Computed values

Task: estimate the PBEsol on HSE06 geometries result for the (Zr_La–F_O) defect complex in A-lanthana (charge +1, spin 1/2, on the O site with 6 La at a mean 2.73 Å, about C1 symmetry, nucleus: La with 7 O at 2.31 to 2.80 Å, 3.73 Å from the atom with the most spin) (remark: hardly checked against measurements for such a metal; the isotropic part lacks core polarization).
Answer: ¹³⁹La isotropic hyperfine coupling constant 50.8 MHz and lanthanum-139 axial hyperfine parameter b (with A∥ = a + 2b) -0.84 MHz